Crystal	Symmetry	Theory	d ln M/d ln V	B [GPa]
ThNi5	P6/mmm	DFT (r2SCAN)	1.62	173